DFT results

Q: What does SevenNet-l3i5+D3(BJ) (machine-learned potential) give for Ge substituting for Ga in InGaZnO4 (R3m) (1 in 4)?
A: The substitutional energy is 1.36 eV.

Q: What does MACE-MPA-0 (machine-learned potential) give for Cu substituting for Fe in FeCoPd2 (Pmmm) (1 in 8)?
A: The substitutional energy is 0.00 eV.

Q: What does DFT-PBEsol give for Al3GaP3As (P1)?
A: The calculated band gap is 1.45 eV.

Task: estimate the HSE06+D3(BJ) result for a (11-20)-oriented surface of MgGeN2 (magnesium germanium nitride) (P3m1) (9.6 Å thick film).
Answer: conduction band minimum below the vacuum level 3.65 eV

Q: What does DFT-PBE give for Al substituting for Si (next to 4 Si) in SiGe (P-6m2) (1 in 36) (remark: doubtful)?
A: The substitutional energy is 0.21 eV.

Q: What does optB88-vdW give for the (010) surface of Pt2GeSi (P21/m) (5.5 Å film) (remark: doubtful: it includes the strain energy of another functional's geometry)?
A: The specific surface energy is 1.40 J m-2.

Q: What does DFT (r2SCAN) give for a P dopant on a C site (next to 1 Nb and 3 Si) in NbSiC2 (P63mc) (1/16 substitution)?
A: The unit cell dimension a is 3.227 Å, the unit cell dimension c is 11.23 Å, the average distance from the impurity site to the 4 nearest atoms is 2.271 Å and the relative variation of the volume per atom is 2.941 %.

Task: estimate the DFT-PBEsol result for the TaNbRu2(110) surface (P4/mmm) (6.5 Å thick film).
Answer: calculated band gap 0.00 eV

Task: estimate the DFT-PBEsol result for CaZn2Sb2 (P-3m1).
Answer: density of states within about 0.2 eV of the Fermi energy 0.049 states/eV per atom

Q: What does DFT (r2SCAN) give for the Ru2ZnGe(110) surface (P4/mmm) (4.2 Å thick film)?
A: The density of states within about 0.2 eV of the Fermi energy is 1.464 states/eV per atom.

Q: What does SevenNet-l3i5 (machine-learned potential) give for the hexagonal lanthanum sesquioxide(001) surface (P-3m1) (12.1 Å thick film)?
A: The specific surface energy is 0.63 J m-2.

Q: What does MACE-MPA-0 (machine-learned potential) give for SiCO4 (Cc)?
A: The compression modulus is 62 GPa.